Calculated properties

- methylated amorphous SiO$_{2}$ as a model for SiOCH, with 2.8 Si–CH$_{3}$ nm⁻² and 1.4 OH nm⁻², reaction ethanedithiol → C2H5S2* + H* (by S-H scission, opening one of the surface's Si-O bonds; ethanedithiol = 1,2-ethanedithiol), lateral cell area 1.45 nm², under 10 Pa of gas: transition-state theory on HSE06-D3(BJ)//r²SCAN+rVV10 (remark: r2SCAN+rVV10 missed its lab check on sticking probabilities; one patch of a glass that a learned potential made; the product can fall back, so it assumes a further step that takes 1 s; the slab may have a lower form) log10 of the net rate per site in s⁻¹, ignoring competing reactions (150 °C) -8.6, log10 of the net rate per site in s⁻¹, ignoring competing reactions (250 °C) -9.5, log10 of the net rate per site in s⁻¹, ignoring competing reactions (350 °C) -10.1, log10 of the net rate per site in s⁻¹, ignoring competing reactions (450 °C) -10.5
- low-density a-InGaZnO$_{4}$ (ρ = 5.24 g/cm³), Zn atom (neighbours O at 1.84, 1.86 and 1.87 Å; nearest metal Ga at 3.04 Å; 2.29 Å from the defect) at an O vacancy (charge +2; the missing O was bonded to 1 In and 3 Zn; nearest metals In at 2.2 Å, Zn at 2.3 Å, Zn at 2.4 Å, Zn at 2.5 Å and Ga at 3.6 Å): r²SCAN ΔSCF (remark: not checked against measurements; a learned potential made the glass; includes a lasting rearrangement of the glass; without the cell's charged background, about 0.2 eV higher per unit of positive charge) core-level Zn 2p binding-energy shift (relative to its element's mean in the defect-free film) 0.38 eV
- Ru(0001) surface with a 1/4 ML p(2×2) oxygen adlayer in hcp hollow sites, O atom (bonded to H and C; donating an H bond to O) of intact adsorbed acetic acid, surface coverage 0.99 nm⁻²: RPBE ΔSCF on r²SCAN+rVV10 geometries core-level O 1s binding energy (from the Fermi level, calibrated to one measured line) 533.21 eV
- H-terminated Si(110), reaction SnCl4(g) + H* → SnCl3* + HCl(g) (exchange with a surface group; the two bonds swap partners) at a surface Si atom, periodic surface cell, 1.25 nm²: HSE06-D3(BJ)//r²SCAN+rVV10 (remark: not checked against measurements) adsorption energy before reaction (negative if bound) -0.48 eV, reaction energy (from the separated reactants to the separated products) -0.33 eV, reaction energy (from the separated reactants to the adsorbed products, before desorption) -0.61 eV, desorption energy of the gaseous product 0.28 eV